formula & space group & case & theory & remark & result \\
\hline
4H-SiC & - & Be_C, 4H polytype, charge +1, spin 3/2, on the quasi-cubic site of C, about C3v symmetry, nucleus: Si with 3 C at 1.85 Å and 1 Be at 2.11 Å, 2.11 Å from the atom with the most spin & r2SCAN on HSE06 geometries & this charge is never the stable one & net spin within the atom's Voronoi cell 0.219 electrons \\
nonpolar layered hexagonal AlN with its layers held flat and titanium substituting for 2.08% of the cations and carbon for 2.08% of the anions & - & unstressed, disorder represented by a single Al₄₇TiCN₄₇ quasirandom cell & r2SCAN+rVV10 & - & volume per cation 19.50 Å3; lattice parameter ratio c/a 1.258 \\
Ga-Zn-O in the amorphous phase (Ga:Zn at. ratio 1:2) & - & Ga atom (bonded to 4 O; 2.45 Å from the defect) at an O vacancy holding two H (charge +2; as one H on metal and a hydroxyl; the missing O was bonded to 4 Zn; nearest metals Zn at 1.8 Å, Zn at 1.9 Å, Zn at 2.1 Å, Zn at 2.4 Å and Zn at 3.4 Å) & LAK on r2SCAN geometries & such values missed their lab check; a learned potential made the glass & gallium-71 quadrupolar coupling C_Q 23.9 MHz \\
clean Au(111) & - & Cl atom (in Cl3Ti; bonded to Ti; one of 3 alike) of the adsorbed product of the step TiCl4 → TiCl3* + Cl*, adsorbed at an areal density of 0.86/nm² & PBEsol ΔSCF on r2SCAN+rVV10 geometries & not checked against measurements; the real surface's full reconstruction is left out; the product may have lower forms & Cl 2p3/2 BE shift (after adding the work function of the surface without adsorbates, reference: Cl attached to Ti in TiCl₄ vapor) -2.51 eV \\
wurtzite AlN & P63mc & Be on Al's site next to Be on Al's site, charge -1, spin 1/2, about Cs symmetry, nucleus: Al with 4 N at 1.87 to 1.91 Å, 1.88 Å from the atom with the most spin, mean of 2 alike & hybrid DFT (HSE06) & the isotropic part lacks core polarization & isotropic hyperfine parameter a for ²⁷Al -30.0 MHz; axial part b of the aluminum-27 hyperfine interaction (A∥ = A_iso + 2b) 1.04 MHz \\
dissociation of adsorbed H₂ into 2 adsorbed H on Al-terminated Al₃Ta(110) precovered with I at 2.9 atoms/nm² & - & cell cross-section 1.4 nm^2 & harmonic transition-state theory on r2SCAN+rVV10//rev-vdW-DF2 & the same calculation in rev-vdW-DF2 missed its lab check on clean surfaces' barriers; the saddle is mainly another motion than the bond's breaking & log10 k_f(200 °C) in s⁻¹ 2.9; log10 k_f(300 °C) in s⁻¹ 4.2; log10 k_f(400 °C) in s⁻¹ 5.1; log10(k_rev/s⁻¹) at 300 °C, per site at unit coverages 0.3; common logarithm of the reaction probability per surface collision from the gas phase at 300 °C, layer blocking not included -7.6 \\
polar orthorhombic (Pca21) Hf0.5Zr0.5O2 with Eu on 6.25% of the cation sites and compensating vacancies on 1.56% of the O sites & - & stress-free, one quasi-random Hf15Zr15Eu2O63 cell, uniform polarization reversal through the tetragonal structure & HSE06 on r2SCAN+rVV10 geometries & the tetragonal structure is distorted; 4f levels left out & calculated band gap E_g (at the transition state) 5.23 eV \\
reconstructed amorphous SiO₂ surface with free OH, with 2.8 HCl/nm² added & - & recoil ejection of H2O from the surface, kick to the intact H₂O along the outward normal, no covalent anchoring, O sitting 0.83 Å lower than the highest atom, cell area 1.45 nm², 0 K & DFT (r2SCAN) & a learned potential made the glass & mean r(O-H) in the group before the kick 0.97 Å; O-H distance at its nearest contact with the surface (before the kick) 1.50 Å; sum of Bader charges over the group's atoms prior to recoil 0.04 e; initial Bader charge of the O recoil atom -1.30 e \\